DFT results

Q: What does HSE06+D3(BJ) give for a neutral Pt vacancy (site 3 of 3) in HfPt3Se6Te2 in P3m1 (36-atom cell, from the pure elements) (remark: doubtful: it includes the strain energy of another functional's geometry)?
A: The defect formation energy is 3.51 eV.

Task: estimate the DFT (r2SCAN) result for PtAg2Cu5 in Cm.
Answer: density of states N(E) averaged over approximately E_F ± 0.4 eV 0.308 states/eV per atom

Task: estimate the HSE12s result for Mn substituting for Cu in Ca2YCu2 in P4/mbm (1 in 12).
Answer: density of states N(E) averaged over approximately E_F ± 0.4 eV 0.624 states/eV per atom, spin polarization ratio near the Fermi energy -3.03 % and maximum site-projected spin moment 4.696 μB

Q: What does PBEsol+DMFT give for OsRuFe2P4 in Pm?
A: The largest persistent d-electron local moment in the paramagnet is 0.266 μB, the maximum equal-time d-shell moment is 1.631 μB and the effective mass enhancement is 1.346.

Q: What does r²SCAN+rVV10 give for the (001) surface of NbPtSi in Pnma (7.4 Å film)?
A: The density of states N(E) averaged over approximately E_F ± 0.2 eV is 0.693 states/eV per atom.

Task: estimate the DFT (r2SCAN) result for a neutral Te-site vacancy (site 5 of 7) in Cd2Hg2Zn3Te7 in Cm (42-atom supercell).
Answer: average outward displacement of the defect's nearest neighbors -0.192 Å and largest host-atom relaxation distance 0.912 Å

Task: estimate the HSEsol result for Ge at the Al position (next to 4 Ag and 8 Al) in Ag6Al5 in Cm (1 out of 15).
Answer: density of states N(E) averaged over approximately E_F ± 0.4 eV 0.265 states/eV per atom

Q: What does hybrid DFT (HSE06) give for C substituting for N in LaHfNO2 in I212121 (1 in 6) (remark: doubtful: it includes the strain energy of another functional's geometry)?
A: The substitutional energy is 4.52 eV.

Task: estimate the DFT (r2SCAN) result for Au2CuZn4 in R-3m.
Answer: ΔH_f -0.17 eV/atom

Q: What does DFT (r2SCAN) give for HfSi2C3 in P3m1?
A: The ΔH_f is -0.22 eV/atom.

Task: estimate the optB88-vdW result for Cd at the Sc position in strontium scandate in Fd-3m (1 out of 8) (remark: doubtful: it includes the strain energy of another functional's geometry).
Answer: substitutional energy 7.98 eV

Task: estimate the PBEsol+DMFT result for NbB in Fm-3m.
Answer: largest persistent d-electron local moment in the paramagnet 0.024 μB, maximum equal-time d-shell moment 1.640 μB and effective mass enhancement 1.047

Q: What does hybrid DFT (HSE06) give for the (100) facet of TiWO3 in C2/m (film thickness 15.6 Å)?
A: The computed E_gap is 0.00 eV.

Task: estimate the r²SCAN+D3(BJ) result for Zr2TiV3N8 in Cm.
Answer: volume per atom 9.8 Å³/atom

Task: estimate the DFT (PBEsol) result for Cs4IrS3O in P1 (remark: not the ground state).
Answer: theoretical density 4.960 g/cm^3, mean distance to the closest neighbouring atom 2.570 Å, lattice parameter along the a axis 6.684 Å, lattice parameter b 6.731 Å, c lattice constant 6.860 Å and mean nearest-neighbour distance of O 1.875 Å

Q: What does BEEF-vdW give for V3RuTe6 in R-3 (remark: not the ground state)?
A: The ΔH_f is -0.23 eV/atom.